| compound | space group | system | theory | remark | isotropic ¹⁹⁹Hg hyperfine coupling a [MHz] | anisotropic ¹⁹⁹Hg hyperfine constant b (A∥ = a + 2b) [MHz] |
|---|---|---|---|---|---|---|
| diamond-cubic Ge | Fd-3m | Hg on Ge's site, at the measured lattice, charge 0, spin 1, about C3v symmetry, nucleus: Hg with 4 Ge at 2.50 to 2.57 Å, part of the defect and with the most spin | PBEsol on HSE06 geometries | the ground state is unsure; probably depends on the cell's size; sensitive to the k-mesh; rough, as it's sensitive to the k-mesh; the isotropic part lacks core polarization | -88.0 | -38.1 |